| Compound | Symmetry | System | Theory | Result |
|---|---|---|---|---|
| Fe-Pt-Ni compound FePt3Ni4 | No. 71 | - | PBEsol+DMFT | maximum long-time d-shell magnetic moment in the paramagnetic phase 2.758 Bohr magnetons; instantaneous d-shell moment (maximum over sites) 2.932 Bohr magnetons |
| Fe2PtPdGaSi | No. 99 | - | PBEsol+DMFT | maximum long-time d-shell magnetic moment in the paramagnetic phase 1.940 Bohr magnetons; instantaneous d-shell moment (maximum over sites) 2.377 Bohr magnetons |
| titanium tin telluride Ti4SnTe8 | No. 216 | (001) facet, thickness t = 11.2 Å | PBEsol+DMFT | maximum long-time d-shell magnetic moment in the paramagnetic phase 0.509 Bohr magnetons; instantaneous d-shell moment (maximum over sites) 1.662 Bohr magnetons; m*/m_band 1.447 |
| lacunar spinel V4GaSe8 | No. 216 | Fe substitutional on vanadium (Fe(V)), 6.25% Fe substitution | PBEsol+DMFT | maximum long-time d-shell magnetic moment in the paramagnetic phase 0.934 Bohr magnetons; instantaneous d-shell moment (maximum over sites) 2.026 Bohr magnetons |
| Ta-Ti-Nb-V compound TaTiNb5V5 | No. 10 | - | PBEsol+DMFT | maximum long-time d-shell magnetic moment in the paramagnetic phase 0.614 Bohr magnetons; instantaneous d-shell moment (maximum over sites) 2.021 Bohr magnetons; m*/m_band 1.341 |
| Ti-Nb-Zn compound Ti2NbZn3 | No. 123 | (110) facet, thickness t = 6.0 Å | PBEsol+DMFT | maximum long-time d-shell magnetic moment in the paramagnetic phase 0.855 Bohr magnetons; instantaneous d-shell moment (maximum over sites) 1.920 Bohr magnetons; m*/m_band 1.524 |
| Ti-Cr-Co compound Ti2CrCo | No. 225 | (110) facet, thickness t = 8.4 Å | PBEsol+DMFT | maximum long-time d-shell magnetic moment in the paramagnetic phase 2.971 Bohr magnetons; instantaneous d-shell moment (maximum over sites) 3.356 Bohr magnetons |
| titanium manganese oxide TiMnO4 | No. 119 | vanadium substitutional on Mn, site fraction 1/5 | PBEsol+DMFT | maximum long-time d-shell magnetic moment in the paramagnetic phase 2.964 Bohr magnetons; instantaneous d-shell moment (maximum over sites) 3.160 Bohr magnetons |
| α-NiMoO4 | No. 12 | Ti substitutional on Mo (Ti(Mo)) (site 1 of 2), site fraction 1/4 | PBEsol+DMFT | maximum long-time d-shell magnetic moment in the paramagnetic phase 1.816 Bohr magnetons; instantaneous d-shell moment (maximum over sites) 1.877 Bohr magnetons |
| PtCo4Ni3 | Pmm2 | - | PBEsol+DMFT | maximum long-time d-shell magnetic moment in the paramagnetic phase 1.251 Bohr magnetons; instantaneous d-shell moment (maximum over sites) 1.750 Bohr magnetons; m*/m_band 2.728 |
| Ir-Rh-Al compound Ir3RhAl4 | No. 139 | - | PBEsol+DMFT | maximum long-time d-shell magnetic moment in the paramagnetic phase 0.082 Bohr magnetons; instantaneous d-shell moment (maximum over sites) 1.121 Bohr magnetons; m*/m_band 1.036 |
| Cs2MoOCl5 | I4mm | - | PBEsol+DMFT | maximum long-time d-shell magnetic moment in the paramagnetic phase 0.937 Bohr magnetons; instantaneous d-shell moment (maximum over sites) 1.735 Bohr magnetons |
| niobium tungsten vanadium sulfide NbWV2S8 | No. 44 | - | PBEsol+DMFT | maximum long-time d-shell magnetic moment in the paramagnetic phase 0.542 Bohr magnetons; instantaneous d-shell moment (maximum over sites) 1.830 Bohr magnetons |
| Fe-Pt-Ni compound Fe2Pt5Ni7 | No. 123 | - | PBEsol+DMFT | maximum long-time d-shell magnetic moment in the paramagnetic phase 2.559 Bohr magnetons; instantaneous d-shell moment (maximum over sites) 2.779 Bohr magnetons |
| molybdenum oxide Mo2O3 | - | (10-11) film, ca. 10 Å thick, outermost oxygen exchanged for sulfur | PBEsol+DMFT | maximum long-time d-shell magnetic moment in the paramagnetic phase 0.217 Bohr magnetons; instantaneous d-shell moment (maximum over sites) 1.727 Bohr magnetons; m*/m_band 1.230 |
| (110)-oriented Ti2Nb2CN3 surface | No. 99 | thickness t = 4.3 Å | PBEsol+DMFT | maximum long-time d-shell magnetic moment in the paramagnetic phase 0.120 Bohr magnetons; instantaneous d-shell moment (maximum over sites) 1.651 Bohr magnetons; m*/m_band 1.139 |